First-principles data

* AlInP2 [P-4m2, No. 115], B interstitial defect (B_i): HSE06 hybrid DFT (remark: a lower state may be missing; a charge may not be stable; this method missed its lab check on levels) emission width at 300 K (hole capture at charge 0) 0.34 eV
* InAl3As4 [P-43m], Li on Al's site, an ordered alloy: DD-RSH-CAM (remark: may be too deep; not converged with the cell's size) emission width at 300 K (electron capture at charge -1) 0.31 eV
* rutile germanium(IV) oxide [P42/mnm, No. 136], substitutional Fe impurity at the Ge site (Fe_Ge): DD-RSH-CAM (remark: this method missed its lab check on levels) emission width at 300 K (electron capture at charge 0) 0.68 eV
* cristobalite-like germanium(IV) selenide [I-42d, No. 122], substitutional Sb impurity at the Ge site (Sb_Ge): DD-RSH-CAM (remark: a charge may not be stable; this method missed its lab check on levels) emission width at 300 K (hole capture at charge 0) 0.47 eV
* hexagonal cadmium(II) selenide, substitutional Nb impurity at the Cd site (Nb_Cd): DD-RSH-CAM emission width at 300 K (electron capture at charge +2) 0.32 eV
* cubic cadmium(II) telluride, substitutional Rh impurity at the Cd site (Rh_Cd): DD-RSH-CAM (remark: may be too deep) emission width at 300 K (hole capture at charge -1) 0.27 eV
* Zn3MgSe4 [P-43m, No. 215], substitutional W impurity at the Mg site (W_Mg), ordered alloy: DD-RSH-CAM emission width at 300 K (electron capture at charge +2) 0.36 eV
* Zn7MgSe8 [F-43m, No. 216], substitutional C impurity at the Mg site (C_Mg), ordered alloy: HSE06 hybrid DFT emission width at 300 K (electron capture at charge +2) 0.47 eV